formula, case, method, remark, zero-point correction to the activation barrier (from the adsorbed state) [eV], zero-point correction to the transition-state energy (relative to the separated reactants) [eV], zero-point correction to the adsorption energy before reaction [eV], zero-point correction to the reaction energy (from the separated reactants to the separated products) [eV]
"amorphous SiO₂ surface with OSiMe3 and OH coverages of 2.1 and 2.1 nm⁻², respectively", "etch step (*O)3Si(OH) + HCl(g) → (*O)3SiCl + H2O(g) (HCl replacing OH), at the Si that starts bonded to O at 1.60, O at 1.61, O at 1.62 and O at 1.65 Å, whose 1.62 Å bond breaks, 1.45 nm² cell", r2SCAN+rVV10, one patch of a glass that a learned potential made; one site of one small amorphous model, 0.09, 0.14, 0.05, 0.04